We ran r²SCAN on C14 HfFe2 (P63/mmc) (remark: metallic, and in good metals electrons carry most of the heat) and found that its electronic thermal conductivity by Wiedemann Franz at 300 K (PBEsol) is 15 W/(m K), its bulk over shear modulus is 1.63, its longitudinal sound speed is 4.96 km/s, its transverse sound speed is 2.88 km/s, its mean sound speed is 3.20 km/s, its Debye temperature is 390 K and its minimum lattice thermal conductivity is 1.0 W/(m K).